Calculated properties

- R3m NiS(11-20) on P3221 SiO2(01-11): r²SCAN+rVV10 with HSE06 band edges (remark: this method failed a lab check: a barrier's change between two metals on one substrate) Schottky barrier Φ_n 3.84 eV
- film of Pt₂Si (101) on CdO (100), coincidence cell 2: r²SCAN+rVV10 with HSE06 band edges (remark: this method failed a lab check: a barrier's change between two metals on one substrate) Schottky barrier Φ_n -0.622 eV, Schottky barrier Φ_p 1.50 eV
- I41/amd Mo2N(001) on P42/mnm TiO2(100): r²SCAN+rVV10 with HSE06 band edges (remark: this method failed a lab check: a barrier's change between two metals on one substrate) Schottky barrier Φ_n 0.478 eV, Schottky barrier Φ_p 2.90 eV
- WSe₂ monolayer contacted by VS₂: r²SCAN+rVV10 with HSE06 band edges (remark: this method failed a lab check: a barrier's change between two contacts, against spectra) Schottky barrier Φ_n 1.75 eV, Schottky barrier Φ_p 0.00296 eV
- MoSe₂ monolayer contacted by Al (111): r²SCAN+rVV10 with HSE06 band edges (remark: this method failed a lab check: a barrier's change between two contacts, against spectra) Schottky barrier Φ_n 0.492 eV, Schottky barrier Φ_p 1.31 eV
- PtSi/ZnS (110) Schottky junction: r²SCAN with HSE06 band edges (remark: this method failed a lab check: a barrier's change between two contacts on one III–V crystal; this method failed a lab check: a barrier's change between two nitrides or other such compounds on Si or Ge) Schottky barrier Φ_n 1.71 eV, Schottky barrier Φ_p 1.64 eV
- Pm-3m PrCd(100) on Fm-3m KF(100): r²SCAN+rVV10 with HSE06 band edges (remark: this method failed a lab check: a barrier's change between two metals on one substrate; 4f levels left out) Schottky barrier Φ_n 0.438 eV, Schottky barrier Φ_p 7.96 eV
- TiN/AlP (001) Schottky junction: r²SCAN with HSE06 band edges (remark: this method failed a lab check: a barrier's change between two contacts on one III–V crystal; this method failed a lab check: a barrier's change between two nitrides or other such compounds on Si or Ge) Schottky barrier Φ_n 0.836 eV, Schottky barrier Φ_p 1.42 eV
- Rh2Si on SiGe(110): r²SCAN with HSE06 band edges Schottky barrier Φ_n 0.536 eV, Schottky barrier Φ_p 0.499 eV
- ErSi/AlSb (001) Schottky junction: r²SCAN with HSE06 band edges (remark: this method failed a lab check: a barrier's change between two contacts on one III–V crystal; this method failed a lab check: a barrier's change between two nitrides or other such compounds on Si or Ge; 4f levels left out) Schottky barrier Φ_n 0.921 eV, Schottky barrier Φ_p 0.650 eV
- Fm-3m TaN(100) on P63/mmc LiO(10-12): r²SCAN+rVV10 with HSE06 band edges (remark: this method failed a lab check: a barrier's change between two metals on one substrate) Schottky barrier Φ_n 2.69 eV, Schottky barrier Φ_p 1.67 eV
- film of La₂BiO₂ (103) on KTaO₃ (110): r²SCAN+rVV10 with HSE06 band edges (remark: this method failed a lab check: a barrier's change between two metals on one substrate) Schottky barrier Φ_n -0.194 eV, Schottky barrier Φ_p 3.62 eV
- film of YGe₃ (010) on CaS (100): r²SCAN+rVV10 with HSE06 band edges (remark: this method failed a lab check: a barrier's change between two metals on one substrate) Schottky barrier Φ_n 0.369 eV, Schottky barrier Φ_p 3.03 eV
- film of Zr₃AlN (001) on hexagonal GaN (112̄0): r²SCAN+rVV10 with HSE06 band edges (remark: this method failed a lab check: a barrier's change between two metals on one substrate) Schottky barrier Φ_n 0.640 eV, Schottky barrier Φ_p 2.56 eV
- film of Rh (100) on LiCl (100): r²SCAN+rVV10 with HSE06 band edges (remark: this method failed a lab check: a barrier's change between two metals on one substrate) Schottky barrier Φ_n 3.64 eV, Schottky barrier Φ_p 4.25 eV
- film of Ti (0001) on NaMgAs (001): r²SCAN+rVV10 with HSE06 band edges (remark: this method failed a lab check: a barrier's change between two metals on one substrate) Schottky barrier Φ_n 0.160 eV, Schottky barrier Φ_p 1.60 eV